Q: What does rSCAN give for Sc₃AlInN₅ in Cm?
A: The calculated band gap is 1.6 eV.

Q: What does PBE+D3(BJ) give for a sheet of TlGaSeTe in P3m1 (2 layers) (remark: doubtful)?
A: The IP is 5.7 eV.

Q: What does PBE0@PBE give for HInO₂(100) in Pmn2₁ (8.1 Å film)?
A: The electron affinity is 3.8 eV.

Q: What does PBE give for GeSiO₄ in C222₁?
A: The a is 7.180 Å, the length of lattice vector b is 7.189 Å and the length of lattice vector c is 7.113 Å.

Q: What does PBEsol give for SnSi₂Ge₃ in Cm?
A: The calculated largest E_g near the Fermi energy is 0.236 eV and the calculated energy separation between the highest filled and lowest empty states is 0.236 eV.

Q: What does PBE give for the (11-20) surface of AlGaP2 in P3m1 (3.9 Å film)?
A: The average nearest-neighbor distance ⟨d_NN⟩ is 2.306 Å, the z_max − z_min of the slab's atomic positions is 2.295 Å and the minimum interatomic distance is 2.305 Å.

Q: What does HSE06 give for Zr₃GeO₈ in I-42m?
A: The calculated largest E_g near the Fermi energy is 5.759 eV and the calculated energy separation between the highest filled and lowest empty states is 5.759 eV.

Q: What does PBE give for a (11-20) thin film of HfNbC₂ (about 8 Å thick ({110} on the underlying cubic axes), with V for the outermost Nb)?
A: The electron work function is 3.8 eV.